Calculated properties

a collision-limit estimate on ωB97M-V//PBE0-D3(BJ) predicts that the gas-phase reaction [AlF3]2 → 2 AlF3 (remark: not checked against measurements) has a log10 of an upper bound on the high-pressure rate constant in s⁻¹ (200 °C) of -4.0, a log10 of an upper bound on the high-pressure rate constant in s⁻¹ (300 °C) of -0.2 and a log10 of an upper bound on the high-pressure rate constant in s⁻¹ (400 °C) of 2.5.
a collision-limit estimate on ωB97M(2)//PBE0-D3(BJ) gives the gas-phase reaction TiHCl3 → TiHCl2 + Cl (remark: not checked against measurements) a log10 of an upper bound on the high-pressure rate constant in s⁻¹ (200 °C) of -27.8, a log10 of an upper bound on the high-pressure rate constant in s⁻¹ (300 °C) of -19.9 and a log10 of an upper bound on the high-pressure rate constant in s⁻¹ (400 °C) of -14.4.